Simulation summary

* fluorine-functionalized amorphous HfO2 at a coverage of 6.7 F/nm², reaction [C6H6N]H* + Ru(EtCp)2 → [C6H6N]Ru(EtCp)* + EtCpH (Ru(EtCp)2 = bis(ethylcyclopentadienyl)ruthenium) at a full inhibitor layer of aniline (bound by aniline → aniline*; 3.3 per nm²), less one molecule per cell,, at a gas pressure of 10 Pa, in a 1.19 nm² simulation cell: transition-state theory on optB88-vdW//r2SCAN+rVV10 (remark: not checked against measurements; an unconfirmed saddle; one patch of a glass that a learned potential made; other bonds change too; the slab has a lower form; with estimated vibrations) log10 of the net rate per site in s⁻¹, ignoring competing reactions (150 °C) -21.8, log10 of the net rate per site in s⁻¹, ignoring competing reactions (250 °C) -17.1, log10 of the net rate per site in s⁻¹, ignoring competing reactions (350 °C) -14.5
* dried amorphous SiO2 with 1.4 × 10¹⁴ free OH/cm² and strained, exposed surface Si, reaction O-[C3H9Si]* + HfCl4 → O-HfCl3* + [C3H9Si]Cl at a full inhibitor layer of (dimethylamino)trimethylsilane (bound by SiMe3(NMe2) → SiC3H9* + C2H6N*; 0.7 per nm²), at a gas pressure of 10 Pa, in a 1.45 nm² simulation cell: transition-state theory on r2SCAN+rVV10 (remark: not checked against measurements; one patch of a glass that a learned potential made; the slab has a lower form; with estimated vibrations) log10 of the net rate per site in s⁻¹, ignoring competing reactions (150 °C) -16.6, log10 of the net rate per site in s⁻¹, ignoring competing reactions (250 °C) -13.7, log10 of the net rate per site in s⁻¹, ignoring competing reactions (350 °C) -11.7